Simulation summary

At the DD-r²SCAN level, the Mn(Hf) defect in monoclinic hafnium oxide [No. 14] (net magnetization 4 μB (q = +1), 3 μB (q = 0)) (remark: the spin is unsure) shows a mass-weighted displacement ΔQ between the charge states (+1/0) of 2.98 amu^½ Å and a largest displacement of an atom between the charge states (+1/0) of 0.16 Å.